Pt$_{3}$WTi$_{2}$ (space group P3m1) | PBEsol | magnetic moment per atom 0.10 μB/atom
V3IrNi3Si5 (space group R3m) | BEEF-vdW | magnetic moment per atom 0.10 μB/atom
Cd$_{2}$Ni$_{3}$Pt$_{3}$ (space group Pmmm) | r²SCAN+rVV10 | magnetic moment per atom 0.31 μB/atom
Ni$_{4}$Co$_{2}$FeMn (space group Pmm2), -4.5% (001) biaxial strain, out-of-plane dimension fixed | r2SCAN | magnetic moment per atom 1.52 μB/atom
FeTlAg$_{2}$S$_{4}$ (space group I$\bar{4}$) | HSE06 | magnetic moment per atom 0.62 μB/atom
Fe$_{2}$Si (space group P$\bar{3}$m1), +1.6% axial strain in the [0001] direction | WC | magnetic moment per atom 0.67 μB/atom
Sr2Cr2O5 (space group Pmmm), spins alternating (001) planes | r²SCAN-L (remark: doubtful) | magnetic moment per atom 0.11 μB/atom
In$_{4}$V$_{2}$Ca (space group I4/mmm), lattice parameters set to CaTi$_{2}$In$_{4}$ values | PBEsol | magnetic moment per atom 0.18 μB/atom
TaPb$_{2}$FeO$_{6}$ (space group I4/m) | r2SCAN (remark: not the ground state) | magnetic moment per atom 0.50 μB/atom
Ga$_{2}$Ni$_{4}$FeMn (space group P4/mmm) | PBEsol+SOC | magnetic moment per atom 0.95 μB/atom
Mn$_{2}$HgCdS$_{4}$ (space group I$\bar{4}$2m) | r2SCAN | magnetic moment per atom 1.25 μB/atom
CrBaF$_{6}$ (space group R$\bar{3}$m), FM spin arrangement | HSE06 | magnetic moment per atom 0.25 μB/atom
Ni$_{2}$CuIO$_{6}$ (space group R3) | PBEsol (remark: doubtful: the cells may be in different spin or electronic states, so their differences needn't come from the stated change) | magnetic moment per atom 0.20 μB/atom
VSn$_{3}$S$_{2}$Se$_{6}$ (space group P3m1) | MGGAC | magnetic moment per atom 0.09 μB/atom
Ir$_{4}$AgPt$_{2}$Ru (space group R$\bar{3}$m) | GAM | magnetic moment per atom 0.61 μB/atom
Al$_{4}$Pt$_{2}$Ti (space group R$\bar{3}$m) | vdW-DF-C09 | magnetic moment per atom 0.06 μB/atom
MnFe$_{5}$GeGa (space group Amm2), +1.5% axial strain in the [010] direction | rMS-RPBEl | magnetic moment per atom 1.52 μB/atom
Ni$_{2}$CoRu$_{5}$ (space group I4/mmm) | OFR2 | magnetic moment per atom 0.23 μB/atom
HfZrMoTiO8 (space group P222), +1.6% uniaxial strain along [010], other dimensions held | HSE06 | magnetic moment per atom 0.17 μB/atom
SnVS$_{3}$Se (space group Ima2) | PBEsol | magnetic moment per atom 0.15 μB/atom
CrIBr2 (space group C2), spins alternating (001) planes | r2SCAN | magnetic moment per atom 0.00 μB/atom
CoRuSi (space group P4/nmm), +1.5% (001) biaxial strain | r2SCAN | magnetic moment per atom 0.50 μB/atom
NbVO$_{4}$ (space group P2$_{1}$/m) | AM05 | magnetic moment per atom 0.32 μB/atom
SnVMoS6 (space group P3m1), at 1 GPa | TASK | magnetic moment per atom 0.12 μB/atom
CoFeV$_{2}$ (space group P4/mmm) | SCAN | magnetic moment per atom 0.66 μB/atom
BiGd$_{4}$SbO$_{4}$ (space group P4/mmm) | optB86b-vdW+U | magnetic moment per atom 2.80 μB/atom
OsCsBr$_{6}$ (space group R$\bar{3}$m), under 4 GPa | vdW-DF2 | magnetic moment per atom 0.37 μB/atom
MnS$_{2}$ (space group P6$_{3}$mc), -2.4% (0001) biaxial strain | HSE06 | magnetic moment per atom 1.00 μB/atom
BiZrEr (space group P4/nmm) | MS-B86bl | magnetic moment per atom 0.88 μB/atom
NiCo$_{3}$Ta$_{2}$Si$_{4}$ (space group P$\bar{4}$m2) | r2SCAN | magnetic moment per atom 0.09 μB/atom
C$_{12}$H$_{10}$CuN$_{12}$ (space group P$\bar{1}$) | r²SCAN+D3(BJ) | magnetic moment per atom 0.03 μB/atom
Nd2MnO4 (space group I4/mmm), on the lattice of Nd2CuO4 | PBEsol | magnetic moment per atom 1.32 μB/atom